Calculated properties

At the RPBE on rescaled r2SCAN geometries level, O interstitial migration in Os (P6_3/mmc, No. 194) (remark: the same calculation in r2SCAN missed its lab check on diffusivities; reaching this path from the most stable site may cost more) shows a diffusion barrier along [001] without ZPE correction of 1.41 eV and a ZPE-corrected migration barrier in the [001] direction (ZPE from r2SCAN) of 1.38 eV. According to detailed balance with unit sticking on r2SCAN+rVV10//rev-vdW-DF2, CH3CN/TiN(100) with mixed N/Ti termination (remark: the same calculation in rev-vdW-DF2 missed its lab check on binding energies) has a common logarithm of the desorption rate coefficient k_des in s⁻¹ at 200 °C of 7.9, a common logarithm of the desorption rate coefficient k_des in s⁻¹ at 300 °C of 9.1 and a common logarithm of the desorption rate coefficient k_des in s⁻¹ at 400 °C of 9.9.